First-principles data

PBEsol + Boltzmann transport with a constant relaxation time predicts that L12 TiIr3 (r2SCAN lattice parameters and atomic positions) (remark: the same calculation in r2SCAN missed its lab check on Hall coefficients for a constant mean free path) has an ordinary RH at 295 K (low-field limit, negative if electron-like) of 1.94 ×10⁻¹⁰ m³/C.

HSE06 + Boltzmann transport with a constant relaxation time predicts that Ni6Si2B (P-62m) (r2SCAN structure) (remark: the same calculation in r2SCAN missed its lab check on Hall coefficients for a constant mean free path; so anisotropic that a polycrystal's value can lie far from the mean) has an ordinary RH (B ∥ a, B → 0, 295 K) of 1.71 ×10⁻¹⁰ m³/C, a normal Hall coefficient at 295 K in a weak magnetic field parallel to c (negative for n-type conduction) of -1.69 ×10⁻¹⁰ m³/C and an orientation-averaged normal Hall coefficient at 295 K (low field, negative for n-type conduction) of 0.577 ×10⁻¹⁰ m³/C.

r2SCAN + Boltzmann transport with a constant relaxation time gives ZrGe2 (Cmcm) (r2SCAN-relaxed structure, c < a < b) (remark: this method missed its lab check on Hall coefficients for a constant mean free path; so anisotropic that a polycrystal's value can lie far from the mean) an ordinary RH (B ∥ a, B → 0, 295 K) of -28.3 ×10⁻¹⁰ m³/C, an initial slope dρ_H/dB of the ordinary Hall resistivity for B ∥ b at 295 K (negative if electron-like) of -2.76 ×10⁻¹⁰ m³/C, a normal Hall coefficient at 295 K in a weak magnetic field parallel to c (negative for n-type conduction) of -32.8 ×10⁻¹⁰ m³/C and an orientation-averaged normal Hall coefficient at 295 K (low field, negative for n-type conduction) of -21.3 ×10⁻¹⁰ m³/C.

LAK + Boltzmann transport with a constant mean free path predicts that LaAuIn (P-62m) (r2SCAN lattice parameters and atomic positions) (remark: the same calculation in r2SCAN missed its lab check; so anisotropic that a polycrystal's value can lie far from the mean) has an ordinary RH (B ∥ a, B → 0, 295 K) of 3.97 ×10⁻¹⁰ m³/C, a normal Hall coefficient at 295 K in a weak magnetic field parallel to c (negative for n-type conduction) of 14.5 ×10⁻¹⁰ m³/C and an orientation-averaged normal Hall coefficient at 295 K (low field, negative for n-type conduction) of 7.48 ×10⁻¹⁰ m³/C.

r2SCAN + Boltzmann transport with a constant mean free path gives YNi2B2C (I4/mmm) (r2SCAN lattice parameters and atomic positions) (remark: this method missed its lab check) an ordinary RH (B ∥ a, B → 0, 295 K) of -2.66 ×10⁻¹⁰ m³/C, a normal Hall coefficient at 295 K in a weak magnetic field parallel to c (negative for n-type conduction) of -2.15 ×10⁻¹⁰ m³/C and an orientation-averaged normal Hall coefficient at 295 K (low field, negative for n-type conduction) of -2.49 ×10⁻¹⁰ m³/C.

HSE06 + Boltzmann transport with a constant mean free path predicts that HfSiSe (P4/nmm) (r2SCAN lattice parameters and atomic positions) (remark: the same calculation in r2SCAN missed its lab check; so anisotropic that a polycrystal's value can lie far from the mean) has an ordinary RH (B ∥ a, B → 0, 295 K) of -28.2 ×10⁻¹⁰ m³/C, a normal Hall coefficient at 295 K in a weak magnetic field parallel to c (negative for n-type conduction) of 1.62 ×10⁻¹⁰ m³/C and an orientation-averaged normal Hall coefficient at 295 K (low field, negative for n-type conduction) of -18.3 ×10⁻¹⁰ m³/C.

r2SCAN + Boltzmann transport with a constant mean free path predicts that La5B2N6 (C2/m) (crystal structure from r²SCAN, cell edges b, c, a in order of increasing length) (remark: this method missed its lab check; so anisotropic that a polycrystal's value can lie far from the mean) has an orientation-averaged normal Hall coefficient at 295 K (low field, negative for n-type conduction) of -23.0 ×10⁻¹⁰ m³/C.

HSE06 + Boltzmann transport with a constant mean free path gives tetragonal Mo2B (I4/mcm) (r2SCAN lattice parameters and atomic positions) (remark: the same calculation in r2SCAN missed its lab check; the lattice has imaginary phonons at 295 K in one or more functionals) an ordinary RH (B ∥ a, B → 0, 295 K) of -2.67 ×10⁻¹⁰ m³/C, a normal Hall coefficient at 295 K in a weak magnetic field parallel to c (negative for n-type conduction) of -0.839 ×10⁻¹⁰ m³/C and an orientation-averaged normal Hall coefficient at 295 K (low field, negative for n-type conduction) of -2.06 ×10⁻¹⁰ m³/C.

PBEsol + Boltzmann transport with a constant relaxation time predicts that LaIr5 (P6/mmm) (r2SCAN structure) (remark: the same calculation in r2SCAN missed its lab check on Hall coefficients for a constant mean free path) has an ordinary RH (B ∥ a, B → 0, 295 K) of 2.40 ×10⁻¹⁰ m³/C, a normal Hall coefficient at 295 K in a weak magnetic field parallel to c (negative for n-type conduction) of 3.56 ×10⁻¹⁰ m³/C and an orientation-averaged normal Hall coefficient at 295 K (low field, negative for n-type conduction) of 2.78 ×10⁻¹⁰ m³/C.

LAK + Boltzmann transport with a constant mean free path predicts that BaMgGe (P4/nmm) (r2SCAN lattice parameters and atomic positions) (remark: the same calculation in r2SCAN missed its lab check; its Fermi surface is small, so slight doping could change this greatly; the mean Hall coefficient's sign depends on the scattering that is assumed; so anisotropic that a polycrystal's value can lie far from the mean) has an ordinary RH (B ∥ a, B → 0, 295 K) of -2.90 ×10⁻¹⁰ m³/C, a normal Hall coefficient at 295 K in a weak magnetic field parallel to c (negative for n-type conduction) of 27.9 ×10⁻¹⁰ m³/C and an orientation-averaged normal Hall coefficient at 295 K (low field, negative for n-type conduction) of 7.37 ×10⁻¹⁰ m³/C.

LAK + Boltzmann transport with a constant mean free path predicts that filled skutterudite BaPt4Ge12 (r2SCAN lattice parameters and atomic positions) (remark: the same calculation in r2SCAN missed its lab check) has an ordinary RH at 295 K (low-field limit, negative if electron-like) of 5.15 ×10⁻¹⁰ m³/C.

PBEsol + Boltzmann transport with a constant relaxation time predicts that CaPtIn (Pnma) (r²SCAN geometry, b < a < c setting) (remark: the same calculation in r2SCAN missed its lab check on Hall coefficients for a constant mean free path; so anisotropic that a polycrystal's value can lie far from the mean) has an ordinary RH (B ∥ a, B → 0, 295 K) of 5.20 ×10⁻¹⁰ m³/C, an initial slope dρ_H/dB of the ordinary Hall resistivity for B ∥ b at 295 K (negative if electron-like) of 0.328 ×10⁻¹⁰ m³/C, a normal Hall coefficient at 295 K in a weak magnetic field parallel to c (negative for n-type conduction) of 2.07 ×10⁻¹⁰ m³/C and an orientation-averaged normal Hall coefficient at 295 K (low field, negative for n-type conduction) of 2.53 ×10⁻¹⁰ m³/C.

LAK + Boltzmann transport with a constant relaxation time gives La3TlC (Pm-3m) (r2SCAN lattice parameters and atomic positions) (remark: the same calculation in r2SCAN missed its lab check on Hall coefficients for a constant mean free path) an ordinary RH at 295 K (low-field limit, negative if electron-like) of 15.6 ×10⁻¹⁰ m³/C.

r2SCAN + Boltzmann transport with a constant mean free path gives SrAg2Si2 (I4/mmm) (r2SCAN lattice parameters and atomic positions) (remark: this method missed its lab check; a component's sign depends on the scattering that is assumed; the bands' parts of the mean Hall coefficient nearly cancel, so unequal scattering could change even its sign) an ordinary RH (B ∥ a, B → 0, 295 K) of -0.694 ×10⁻¹⁰ m³/C, a normal Hall coefficient at 295 K in a weak magnetic field parallel to c (negative for n-type conduction) of 0.067 ×10⁻¹⁰ m³/C and an orientation-averaged normal Hall coefficient at 295 K (low field, negative for n-type conduction) of -0.440 ×10⁻¹⁰ m³/C.

r2SCAN with spin–orbit coupling + Boltzmann transport with a constant relaxation time gives YRh3Si2 (P6/mmm) (r2SCAN lattice parameters and atomic positions) (remark: the same calculation in r2SCAN missed its lab check on Hall coefficients for a constant mean free path; so anisotropic that a polycrystal's value can lie far from the mean) an ordinary RH (B ∥ a, B → 0, 295 K) of 1.16 ×10⁻¹⁰ m³/C, a normal Hall coefficient at 295 K in a weak magnetic field parallel to c (negative for n-type conduction) of -7.28 ×10⁻¹⁰ m³/C and an orientation-averaged normal Hall coefficient at 295 K (low field, negative for n-type conduction) of -1.66 ×10⁻¹⁰ m³/C.

r2SCAN + Boltzmann transport with a constant mean free path gives Hf2Ni3Si4 (Cmce) (r2SCAN-relaxed structure, a < c < b) (remark: this method missed its lab check; a component's sign depends on the scattering that is assumed; so anisotropic that a polycrystal's value can lie far from the mean) an ordinary RH (B ∥ a, B → 0, 295 K) of 8.21 ×10⁻¹⁰ m³/C, an initial slope dρ_H/dB of the ordinary Hall resistivity for B ∥ b at 295 K (negative if electron-like) of 2.20 ×10⁻¹⁰ m³/C, a normal Hall coefficient at 295 K in a weak magnetic field parallel to c (negative for n-type conduction) of -1.51 ×10⁻¹⁰ m³/C and an orientation-averaged normal Hall coefficient at 295 K (low field, negative for n-type conduction) of 2.97 ×10⁻¹⁰ m³/C.

PBEsol + Boltzmann transport with a constant relaxation time predicts that LaRuSi (P4/nmm) (r2SCAN lattice parameters and atomic positions) (remark: the same calculation in r2SCAN missed its lab check on Hall coefficients for a constant mean free path; a component's sign depends on the scattering that is assumed) has an ordinary RH (B ∥ a, B → 0, 295 K) of -1.05 ×10⁻¹⁰ m³/C, a normal Hall coefficient at 295 K in a weak magnetic field parallel to c (negative for n-type conduction) of 2.26 ×10⁻¹⁰ m³/C and an orientation-averaged normal Hall coefficient at 295 K (low field, negative for n-type conduction) of 0.054 ×10⁻¹⁰ m³/C.

r2SCAN with spin–orbit coupling + Boltzmann transport with a constant relaxation time gives SrHgPb (P6_3mc) (r2SCAN lattice parameters and atomic positions) (remark: the same calculation in r2SCAN missed its lab check on Hall coefficients for a constant mean free path) an ordinary RH (B ∥ a, B → 0, 295 K) of -34.5 ×10⁻¹⁰ m³/C, a normal Hall coefficient at 295 K in a weak magnetic field parallel to c (negative for n-type conduction) of -71.8 ×10⁻¹⁰ m³/C and an orientation-averaged normal Hall coefficient at 295 K (low field, negative for n-type conduction) of -46.9 ×10⁻¹⁰ m³/C.

HSE06 + Boltzmann transport with a constant relaxation time gives A15 Nb3Al (Pm-3n) (r2SCAN lattice parameters and atomic positions) (remark: the same calculation in r2SCAN missed its lab check on Hall coefficients for a constant mean free path; the lattice has imaginary phonons at 295 K in one or more functionals) an ordinary RH at 295 K (low-field limit, negative if electron-like) of -0.553 ×10⁻¹⁰ m³/C.

HSE06 + Boltzmann transport with a constant relaxation time predicts that YPdGa (Pnma) (r²SCAN geometry, b < a < c setting) (remark: the same calculation in r2SCAN missed its lab check on Hall coefficients for a constant mean free path) has an ordinary RH (B ∥ a, B → 0, 295 K) of -0.456 ×10⁻¹⁰ m³/C, an initial slope dρ_H/dB of the ordinary Hall resistivity for B ∥ b at 295 K (negative if electron-like) of -3.40 ×10⁻¹⁰ m³/C, a normal Hall coefficient at 295 K in a weak magnetic field parallel to c (negative for n-type conduction) of -0.550 ×10⁻¹⁰ m³/C and an orientation-averaged normal Hall coefficient at 295 K (low field, negative for n-type conduction) of -1.47 ×10⁻¹⁰ m³/C.

PBEsol + Boltzmann transport with a constant mean free path gives NbReSi (Ima2) (r2SCAN-relaxed structure, c < a < b) (remark: the same calculation in r2SCAN missed its lab check; the mean Hall coefficient's sign depends on the scattering that is assumed) an ordinary RH (B ∥ a, B → 0, 295 K) of 10.9 ×10⁻¹⁰ m³/C, an initial slope dρ_H/dB of the ordinary Hall resistivity for B ∥ b at 295 K (negative if electron-like) of -8.68 ×10⁻¹⁰ m³/C, a normal Hall coefficient at 295 K in a weak magnetic field parallel to c (negative for n-type conduction) of 4.86 ×10⁻¹⁰ m³/C and an orientation-averaged normal Hall coefficient at 295 K (low field, negative for n-type conduction) of 2.36 ×10⁻¹⁰ m³/C.

r2SCAN with spin–orbit coupling + Boltzmann transport with a constant mean free path gives tetragonal LaC2 (r2SCAN lattice parameters and atomic positions) (remark: the same calculation in r2SCAN missed its lab check) an ordinary RH (B ∥ a, B → 0, 295 K) of -2.68 ×10⁻¹⁰ m³/C, a normal Hall coefficient at 295 K in a weak magnetic field parallel to c (negative for n-type conduction) of -2.80 ×10⁻¹⁰ m³/C and an orientation-averaged normal Hall coefficient at 295 K (low field, negative for n-type conduction) of -2.72 ×10⁻¹⁰ m³/C.

HSE06 + Boltzmann transport with a constant relaxation time predicts that Nb3Au2 (I4/mmm) (r2SCAN lattice parameters and atomic positions) (remark: the same calculation in r2SCAN missed its lab check on Hall coefficients for a constant mean free path) has an ordinary RH (B ∥ a, B → 0, 295 K) of 0.332 ×10⁻¹⁰ m³/C, a normal Hall coefficient at 295 K in a weak magnetic field parallel to c (negative for n-type conduction) of 1.93 ×10⁻¹⁰ m³/C and an orientation-averaged normal Hall coefficient at 295 K (low field, negative for n-type conduction) of 0.863 ×10⁻¹⁰ m³/C.

PBEsol + Boltzmann transport with a constant relaxation time gives Li2CuSn (F-43m) (r2SCAN structure) (remark: the same calculation in r2SCAN missed its lab check on Hall coefficients for a constant mean free path) an ordinary RH at 295 K (low-field limit, negative if electron-like) of 1.86 ×10⁻¹⁰ m³/C.